DFT results

We ran BLYP on a neutral Sn antisite on the Ge site (SnGe) (site 5 of 7) in SnGe11 [Pmm2, orthorhombic] (Ge-rich limit, 24-atom supercell) (remark: doubtful: it includes the strain energy of another functional's geometry) and found that its defect formation enthalpy ΔHf is -0.26 eV. When a (001) film of Se (about 11 Å thick, with S for the outermost Se) is calculated with rev-vdW-DF2, the work function φ is 4.96 eV. When the (110) surface of Zr4NO [I41md] (5.4 Å film) is calculated with SevenNet-0 (machine-learned potential), the surface formation energy is 1.79 J/m². We ran PBEsol on Na8Mo2N4SO3 [P1] and found that its electron effective mass is 0.89 m0. We ran rMS-RPBEl on Sc2SrS4 [Cmcm, orthorhombic] and found that its calculated band gap is 1.26 eV. When a 2D sheet of Sn2NbS6 [R-3, rhombohedral] (1 ML) is calculated with r2SCAN+D3(BJ), the N(E) within ~0.2 eV of EF is 0.248 states/eV per atom. When a Sb atom occupying a Si lattice site (SbSi) in ordered Si0.25Ge0.75C [Cm, monoclinic] (x_Sb = 25%) is calculated with LDA, the calculated maximum bandgap in the neighbourhood of the Fermi energy is 1.940 eV and the calculated energy separation between the highest filled and lowest empty states is 0.000 eV. We ran PBEsol on a Cl atom occupying a Se lattice site (ClSe) in Ag2BaSiSe2Te2 [Fmm2, orthorhombic] (1 of 8 replaced) (remark: doubtful) and found that its substitution energy is -0.03 eV.